First-principles data

Q: What does GGA-PBEsol give for Pt2Pd2GeSi3 (Pm)?
A: The formation energy is -0.63 eV/atom.

Task: estimate the HSE result for Pb3ZnS4 (P-43m).
Answer: theoretical band gap 0.81 eV

Q: What does GGA-PBEsol give for Sr4MgZn3Ge4 (Pmm2)?
A: The theoretical band gap is 0.00 eV.

Task: estimate the PET-OMAD-S (machine-learned potential) result for Ta6ZnAu (P4/mmm).
Answer: shear modulus (Hill average) 54.89 GPa, Young's modulus (Hill average) 149.5 GPa, elastic constant C11 222.1 GPa, elastic constant C12 187.4 GPa, elastic constant C13 138.8 GPa and elastic constant C33 246.5 GPa

Task: estimate the PET-MAD-S 1.6 (machine-learned potential) result for LiCaLuF6 (P3).
Answer: bulk modulus 87 GPa

Task: estimate the SevenNet-0 (machine-learned potential) result for Co3Cu5 (Pmm2).
Answer: volume 11.5 Å³/atom

Task: estimate the SevenNet-l3i5 (machine-learned potential) result for Co2PtFe4 (I4mm).
Answer: lowest optical phonon at the zone centre (negative if imaginary) 49.79 cm⁻¹

Task: estimate the HSE result for V4WCr3N4 (Amm2) (on the lattice of Nb4WCr3N4).
Answer: theoretical band gap 0.00 eV

Task: estimate the SevenNet-0 (machine-learned potential) result for Ga3Se2 (R-3m) (remark: doubtful: it relaxed to a cell whose proportions differ from the given one's by over 8%).
Answer: volume 22.9 Å³/atom

Task: estimate the HSE result for Cr2Te3 (R-3) (remark: doubtful: it includes the strain energy of another functional's geometry).
Answer: formation energy -0.49 eV/atom

Task: estimate the HSE result for KTaF6 (P4_2/mcm).
Answer: formation energy -3.41 eV/atom

Task: estimate the GGA-PBEsol result for MnFe8Pt2Pd (Amm2) (sheared by +2.25% between the [001] and [010] axes) (remark: not the ground state).
Answer: magnetic moment 2.09 μB/atom

Task: estimate the GGA-PBEsol result for Sc3FeO6 (Cmc2_1) (remark: not the ground state).
Answer: volume 10.9 Å³/atom

Q: What does r2SCAN+rVV10 give for HfTiMo2O10 (P-1) (ε_[001] = +1.6%, uniaxial)?
A: The electron effective mass is 1.19 m_e.

Q: What does r2SCAN+rVV10 give for Pb3CdSe4 (Amm2)?
A: The hole mass (harmonic mean over directions) is 0.199 m_e.

Q: What does rVV10 give for C10H2Cl2O2S2 (P2_1/c) (at 6 GPa)?
A: The lowest optical phonon at the zone centre (negative if imaginary) is 12.16 cm⁻¹.